First-principles data

| Compound | Case | Theory | Nearest-neighbor H-O distance (charge state +1) [angstrom] | Nearest-neighbor H-O distance (charge state 0) [angstrom] | Nearest-neighbor H-O distance (charge state -1) [angstrom] |
|---|---|---|---|---|---|
| zeta-niobium pentoxide | hydrogen in an interstitial position | DD-RSH-CAM | 0.96 | 0.96 | 0.96 |